DFT results

α-cristobalite SiO2(101) with 4.9 single silanols per nm², N atom (in C6H19AlN3; bonded to H, 2 C and Al; donating an H bond to O) of reacted Al(NMe2)3 (turned into C6H19AlN3 (with H from the slab, on O)), coverage 0.61 per nm² | r²SCAN on r²SCAN+rVV10 geometries (remark: other products may be lower) | Bader charge on N in the ground state: -1.32 e | Bader charge on core-ionised N, counting the hole's positive charge: -1.25 e | adsorbate's uptake of Bader electrons in response to core ionisation (overstates the charge transfer): 0.08
fluorine substituting for oxygen in amorphous indium gallium zinc oxide (In:Ga:Zn = 2:1:2), fourfold-coordinated O site, originally 1.88 Å from Zn, 2.07 Å from Ga, 2.16 and 2.34 Å from two In, Fermi level at the bottom of the conduction band, ½F₂ and ½O₂ as references | r²SCAN (remark: a learned potential made the glass; not checked against measurements; one site in one model; in a larger cell the conduction band may take its electrons) | E_form, charge state -1: 0.52 eV
NH(ads) on bare cubic-phase TaN(100), distorted, not dissociated, surface concentration 0.65E14 cm-2 | r²SCAN+rVV10 (remark: the thin slab distorts; the surface is metastable, as it has a lower form) | total Bader charge summed over the adsorbate atoms, net of nuclear charge: -0.87 e | adsorbate-induced work function change: 0.03 eV | absolute net spin population of the adsorbate from Hirshfeld analysis: 0.00 μ_B
orthorhombic molybdenum nitride (MoN) (space group #62), Al_N | RPBE on r²SCAN geometries (remark: not checked against measurements; the perfect host can distort, which makes this less sure) | dissolution energy of Al with bulk Al and N₂ as reference states: 5.23 eV
the gas-phase ion-pair formation e⁻ + TaCl4(NEt2) → TaCl4⁻ + NEt2⁺ (rearranged) + e⁻ | PBE0-D3(BJ)//ωB97X-D3(BJ) (remark: not checked against measurements; a ground state's spin is unsure) | thermochemical threshold at 0 K: 6.60 eV
the Ti adatom on Si/Ti-terminated FeB-type TiSi(101), ideal cut, lowest-energy termination | PBEsol (remark: the same calculation in r2SCAN missed its lab check on pure metals' adatoms; a lower path may exist; uses lower magnetic states in which it wasn't relaxed) | activation energy for migration along [010]: 1.26 eV | ΔEf + ΔEm for diffusive transport along [010], stoichiometric crystal at 300 °C: 1.87 eV | barrier height for migration crosswise to [010]: 3.14 eV | Arrhenius activation energy for diffusion (formation + migration) at right angles to [010], stoichiometric material at 300 °C: 3.76 eV
zincblende AlN with 25% B cation substitution, zero external stress, random alloy modelled by one Al₃₆B₁₂N₄₈ SQS | r²SCAN (remark: not checked against measurements) | energy relative to the wurtzite phase: 65.3 meV per formula unit
glassy InGaZnO₄, O atom (of a hydroxyl; neighbours Ga at 1.89 Å (which has 4 O), Ga at 1.89 Å (4 O); H at 1.005 Å; 1.0 Å from the defect) at interstitial H (charge +1; as a hydroxyl; nearest metals Ga at 2.4 Å, Zn at 2.6 Å, Ga at 2.6 Å, Ga at 3.1 Å and Zn at 3.1 Å) | r²SCAN with half a core hole (remark: such values missed their lab check; a learned potential made the glass) | O K-edge onset energy relative to that of the same atom in the defect-free cell: 1.88 eV | O K-edge absorption centroid shift relative to the same atom without the defect: 1.63 eV
SiHF₃* → SiHF₂* + F* on Mo(111) | non-spin-polarized r²SCAN+rVV10//rev-vdW-DF2 in VASP (remark: the same calculation in rev-vdW-DF2 missed its lab check; these minima needn't be the lowest) | intrinsic forward barrier from the minimum immediately before the transition state: 0.099 eV | reverse barrier height measured from the first local minimum past the saddle point: 1.374 eV
otherwise hydrogen-covered silicon (110) face, band of the Si-H stretch of SiH bonded to three Si (2 modes per cell) at the reacting site before the step PH3(g) → PH2* + H* (at two bonded surface atoms (bare Si and bare Si)), cell covering 1.3 square nanometres | PBEsol | harmonic band position averaged over modes with intensities as weights: 2081 1/cm
single W atom on unsupported pristine trigonal-prismatic (1H) monolayer WSe₂ at 4% equibiaxial tensile strain, adsorbed state, 81-atom supercell of the sheet | HSE06+rVV10 on r²SCAN+rVV10 geometries | highest occupied level relative to vacuum on the atom side: -4.67 eV | LUMO level, with the atom-side vacuum level as zero: -4.30 eV
α-Al₂O₃ (space group #167), C_O–N_O center, charge 0, spin 1/2, about C1 symmetry, nucleus: Al with 5 O at 1.84 to 2.01 Å and 1 N at 1.92 Å, 2.81 Å from the atom with the most spin | HSE06 | net spin within the atom's Voronoi cell: 0.018 electrons | atomic s spin population ρs (PAW sphere): 0.007 electrons | net p-electron spin within the atom's projector augmented-wave sphere: 0.008 electrons | Nd↑ − Nd↓ in the atom's PAW sphere: 0.002 electrons
Mo(NH)Br₂_ads → MoBr₂_ads + NH_ads on Mo₂N(001) (β phase, Mo/N surface termination) | RPBE//rev-vdW-DF2 (remark: the saddle has no imaginary mode on a rigid slab) | reaction barrier measured from the adsorbed reactant: 0.82 eV
cubic BN (space group #216), Nᵢ, charge -1, D2d symmetry, local vibrational mode: the 2nd highest of 2, degenerate | RPBE at r²SCAN's lattice | harm. freq.: 1503 1/cm
surface reaction between Al(CH₃)₂* and RuCl₄* giving Al(CH₃)₂Cl* and RuCl₃* on ruthenium (0001) | optB88-vdW//rev-vdW-DF2 (remark: this method puts whole depositions too far uphill) | reaction energy relative to isolated adsorbed species, without coadsorbate interactions: 0.39 eV
a free-standing (010) film of 6 cation layers cut from polar orthorhombic (Pca21) HfO2, polar axis c, at +3% biaxial strain, bare | one-shot HSE06 on r²SCAN+rVV10 orbitals and geometries (remark: not checked against measurements; it may have no barrier to the lower form; only metastable) | surface energy σ (mean of both faces, relative to the equally strained crystal): 1.8 J/m² | energy with respect to strain-free monoclinic bulk (P21/c): 655.7 meV per cation
orthorhombic titanium silicide (TiSi₂) (space group #70), Mn_Ti | PBEsol on r²SCAN geometries | μ(Mn): 0.0 μ_B
Σ35 (513)[11-2] symmetric tilt grain boundary in bcc W | r²SCAN | minimum W-W distance: 2.42 Å
gas-phase reaction PtF4 → PtF3 + F | a collision-limit estimate on PBE0-D3(BJ) (remark: not checked against measurements; spin-orbit coupling is treated only roughly) | log₁₀ of the upper-bound high-pressure-limit rate coefficient in s⁻¹ at 200 °C: -13.9 | log₁₀ of the upper-bound high-pressure-limit rate coefficient in s⁻¹ at 300 °C: -8.4 | log₁₀ of the upper-bound high-pressure-limit rate coefficient in s⁻¹ at 400 °C: -4.6
one Mo-for-Si substitution 5.1 Å deep in PtSi(011) with Si termination, lattice parameters b < a < c | rev-vdW-DF2 (remark: this method missed its lab check on pure metals) | ΔE_sub (Mo from Mo(s), Si to Si(s)): 3.15 eV
the gas-phase dissociative ionization e⁻ + EtCOMe → CH3CH2CO⁺ + CH3 + 2 e⁻, parent molecule: 2-butanone | PBE0-D3(BJ)//ωB97X-D3(BJ) | thermochemical threshold at 0 K: 10.36 eV
monoclinic Ga₂O₃, Ni_Ga, at the Ga site with 6 O neighbors (average distance 2.00 Å), spin moment 0 μB in the +1 charge state and 1 μB in the 0 charge state | DD-r²SCAN (remark: a lower electronic state was found; such barriers missed their lab check, and real ones can be far lower) | Marcus barrier for electron capture in charge state +1: 2.20 eV
clean Ir(111), surface Ir atom (bonded to 9 Ir, and to Cl of the adsorbate; level with the adsorbate-free surface's top heavy atom; one of 3 alike) beside the adsorbed product of the step AlCl3 → AlCl2* + Cl*, θ = 0.98 nm⁻² | r²SCAN ΔSCF on r²SCAN+rVV10 geometries (remark: its lab check passed, but had no case like this; the product may have lower forms) | iridium 4f7/2 electron binding energy below the Fermi level after calibration against a single experimental peak: 60.43 eV | XPS chemical shift of Ir 4f7/2 from the substrate component: -0.38 eV | Ir 4f7/2 XPS shift due to initial-state effects, measured from the substrate's own peak: -0.37 eV | final-state contribution to the Ir 4f7/2 core-level shift relative to the substrate peak: -0.01 eV
zinc-blende SiGe, Bᵢ, atomically ordered alloy, net magnetization 0 μB/cell (q = +1), 1 μB/cell (q = 0), metastable structure at q = 0 | HSE06 (remark: one charge is never the lowest (negative U); such values missed their lab check) | Franck–Condon energy EFC in final charge state +1, from the ground-state geometry of initial charge state 0: 0.20 eV | dimensionless Huang–Rhys coupling constant S for the defect relaxing in charge state +1 from its charge 0 geometry: 9.3 | effective harmonic phonon energy of the q = +1 potential energy curve in the +1/0 configuration coordinate diagram: 22 meV | effective harmonic phonon energy of the q = 0 potential energy curve in the +1/0 configuration coordinate diagram: 17 meV | spectral width of the emission at T = 0 K (h⁺ capture, initial q = 0): 0.17 eV